Computed values

Ag₃Pt₂ (space group P4₂/m, tetragonal), (001) face, 8.0 Å film
functional: DFT (r2SCAN)
work function Φ: 4.93 eV

Fe2Co3 (space group R-3m), (0001) surface, 12.1 Å film
functional: DFT (r2SCAN)
work function Φ: 4.05 eV

Hf2MnB2 (space group P4/mbm), (101) surface, 5.8 Å film
functional: DFT-PBEsol
work function Φ: 3.69 eV

Cu6Zn (space group R-3), (10-11) surface, 12.7 Å film
functional: DFT (LDA)
work function Φ: 4.71 eV

In3Ga2Te5 (space group I4/mmm), (110) surface, 9.1 Å film
functional: DFT-PBEsol
work function Φ: 4.61 eV

CaAs₂ (space group P2₁/m, monoclinic), (010) face, 9.4 Å film
functional: DFT (r2SCAN)
work function Φ: 4.14 eV

L21 SnPd₂Tm, (110) face, 4.7 Å film
functional: PBEsol+U
work function Φ: 3.05 eV

Nb2W, (001) film, about 10 Å thick
functional: DFT (r2SCAN)
work function Φ: 3.86 eV

FeScC₂ (space group P4/nmm, tetragonal), (100) face, 8.3 Å film
functional: DFT-PBEsol
work function Φ: 3.97 eV

Ni2CuAl4 (space group R-3m), (10-11) surface, 10.4 Å film
functional: DFT-PBEsol
work function Φ: 4.40 eV

Sn₃La₆O₂ (space group I4/mmm, tetragonal), (101) face, 14.3 Å film
functional: r2SCAN+D3(BJ)
work function Φ: 2.11 eV

ZnY₅Mg₄ (space group P4/mmm, tetragonal), (110) face, 10.3 Å film
functional: hybrid DFT (HSE06)
work function Φ: 3.56 eV